Simulation summary

LDA on r2SCAN+rVV10 geometries run on shorted MFM stack of RuAl(110)/o-Hf0.5Zr0.5O2(001) (Pca21)/RuAl(110), 8 cation planes thick, ordered alloy, CsCl-type RuAl strained to fit the film, abrupt single-domain model, polarization counted from cubic fluorite, polarized from bottom to top, with one O vacancy in the outermost layer at the bottom interface, one per 79 Å², neutral cell (remark: not checked against measurements) finished: defect formation energy of the vacancy (chemical potential from O2 at 0 K, no correction applied) = 4.06 eV
PBEsol with a finer k-mesh on r2SCAN+rVV10 geometries run on shorted Hf0.5Zr0.5O2-based FeCAP (Pca21 phase, (111) orientation) with Rh(111) electrodes, 6 cation planes thick, ordered alloy, fcc Rh strained to fit the film, abrupt single-domain model, polarization counted from cubic fluorite, polarized from bottom to top, with one O vacancy just above cation plane 5 from the bottom (by its place in the cubic fluorite), on a site that is fourfold in the bulk, one per 45 Å², neutral cell (remark: not checked against measurements) finished: defect formation energy of the vacancy (chemical potential from O2 at 0 K, no correction applied) = 5.35 eV
PBEsol on r2SCAN+rVV10 geometries run on a shorted capacitor of polar (Pca21) Hf0.5Zr0.5O2 (111) between Ru(0001) electrodes, 6 cation planes thick, ordered alloy, hcp Ru strained to fit the film, abrupt single-domain model, polarization counted from cubic fluorite, polarized from bottom to top, with one O vacancy just above cation plane 1 from the bottom (by its place in the cubic fluorite), on a site that is threefold in the bulk, one per 45 Å², neutral cell (remark: not checked against measurements) finished: defect formation energy of the vacancy (chemical potential from O2 at 0 K, no correction applied) = 5.03 eV
RPBE on r2SCAN+rVV10 geometries run on ferroelectric Pca2_1 Hf0.5Zr0.5O2(001) film sandwiched between Ti-terminated TiN(111) electrodes under short-circuit conditions, 8 cation planes thick, ordered alloy, rock-salt TiN strained to fit the film, abrupt single-domain model, polarization counted from cubic fluorite, polarized from bottom to top, with one O vacancy in the outermost layer at the top interface, one per 79 Å², neutral cell (remark: not checked against measurements; the film became distorted at an interface) finished: defect formation energy of the vacancy (chemical potential from O2 at 0 K, no correction applied) = 4.62 eV
RPBE on r2SCAN+rVV10 geometries run on MFM capacitor at V = 0 (film: Pca21 Hf0.5Zr0.5O2 (001), both electrodes: Mo (110)), 8 cation planes thick, ordered alloy, bcc Mo strained to fit the film, abrupt single-domain model, polarization counted from cubic fluorite, polarized from bottom to top, with one O vacancy between cation planes 1 and 2 from the bottom, on a site that is threefold in the bulk, one per 79 Å², neutral cell (remark: not checked against measurements) finished: defect formation energy of the vacancy (chemical potential from O2 at 0 K, no correction applied) = 4.96 eV
LDA on r2SCAN+rVV10 geometries run on Pca2_1 Hf0.5Zr0.5O2(001) ferroelectric capacitor with Si-terminated MoSi2(001) electrodes under short-circuit boundary conditions, 8 cation planes thick, ordered alloy, tetragonal MoSi2 strained to fit the film, abrupt single-domain model, polarization counted from cubic fluorite, polarized from bottom to top, with one O vacancy in the outermost layer at the bottom interface, one per 53 Å², neutral cell (remark: not checked against measurements) finished: defect formation energy of the vacancy (chemical potential from O2 at 0 K, no correction applied) = 4.41 eV
r2SCAN+rVV10 run on MFM capacitor at V = 0 (film: Pca21 HfO2 (111), both electrodes: Ru (0001)), 6 cation planes thick, hcp Ru strained to fit the film, abrupt single-domain model, polarization counted from cubic fluorite, polarized from bottom to top, with one O vacancy just above cation plane 1 from the bottom (by its place in the cubic fluorite), on a site that is fourfold in the bulk, one per 45 Å², neutral cell (remark: not checked against measurements) finished: defect formation energy of the vacancy (chemical potential from O2 at 0 K, no correction applied) = 5.12 eV, excess Bader electron count due to the defect, summed over the bottom electrode's own atoms = 0.83, defect-induced change in total Bader electron population of the top electrode's host atoms = 0.02